- CaPbCu4O6 in Pmm2, orthorhombic, (1+1) SL: r²SCAN mean distance from Pb to its 6 nearest neighbours 2.586 Å